crystal & space group & method & remark & Curie–Weiss temperature excluding 4f moments [K] \\
\hline
NdCo₄B₄ & P4₂/n, No. 86 & r2SCAN meta-GGA & With all its spins parallel, the crystal lies 2.9 meV per spin above this order in r2SCAN, which is far less than in the model. So its spins don't follow the model, and none of these values can be relied on & -20 \\